Computed values

We ran r²SCAN on Fe_Hf in monoclinic hafnia (P2_1/c, no. 14) (μ_tot(q = 0) = 4 μB, μ_tot(q = -1) = 5 μB) (remark: the spin is unsure; the host also self-traps holes; such energies were too low in their lab check) and found that its E_opt (vertical), hole photoionization to the valence band from charge 0 is 1.72 eV.
When Fe_Si in quartz (silicon dioxide) (P3_221, no. 154) (μ_tot(q = -1) = 5 μB, μ_tot(q = -2) = 4 μB) is calculated with r²SCAN (remark: such energies were too low in their lab check), the E_abs for electron photoemission to the conduction band from q = -2 (vertical) is 1.33 eV and the vertical transition energy for radiative hole capture, initial charge state -2 is 5.28 eV.